First-principles data

- low-density a-InGaZnO₄ (ρ = 5.53 g/cm³), O atom (bonded to 1 In, 2 Ga and 1 Zn; 3.66 Å from the defect) at an O vacancy (charge +2; the missing O was bonded to 2 In and 1 Ga; nearest metals In at 2.5 Å, Ga at 3.0 Å, In at 3.0 Å, Zn at 3.1 Å and In at 3.3 Å): LAK on r2SCAN geometries (remark: such values missed their lab check; a learned potential made the glass) ¹⁷O C_Q -3.47 MHz
- amorphous SiO2 with 4.1 Si-CH3 per nm², Zr atom (in Cl3Zr; bonded to 3 Cl, and to O of the surface) of reacted ZrCl4 (split into Cl3Zr (on O) and Cl (on Si)), coverage 0.69 per nm²: r2SCAN on r2SCAN+rVV10 geometries (remark: one small patch, and a learned potential made the glass; other products may be lower) ground-state partial charge on Zr from Bader analysis 2.42 e, Bader charge on core-ionised Zr, counting the hole's positive charge 2.38 e, change in adsorbate Bader electron population from the ground state to the core-hole state (overestimates electron transfer) 0.31